Calculations on Sr2CuO2Cl (R-3m) with the study of doping limits (r²SCAN, against HSE06's band edges) yield a p-type Fermi level limit above Ev of 0.46 eV and a CBM energy minus n-type Fermi-level pinning energy of 1.27 eV.